DFT results

We ran DFT (PBEsol) on Ti$_3$Ni$_4$Ge$_2$SnSi [Imm2] (remark: doubtful: the cell and its end members may not have kept one structure) and found that its formation energy referenced to the Immm phases of Ti$_3$Ni$_4$Ge$_2$Si$_2$ and Ti$_3$Ni$_4$Ge$_2$Sn$_2$ is 2.780 meV atom⁻¹.